First-principles data

Q: What does B3LYP-D4/C-PCM give for the first intermediate in the aqueous cleavage of the Ga-As bond of GaCl2(H2O)-AsH2 (a cluster model of GaAs) by HBr (3 further explicit waters, etchant at 1 mol/L, its parts already together, a path on which the metal first binds the new group; at this point: with the bond whole and a new group other than water on the metal)?
A: The Ga–As(leaving group) distance is 2.438 Å, the gallium–bromine distance in the new bond is 2.412 Å and the ∠(new bond, bond to LG) is 118 deg.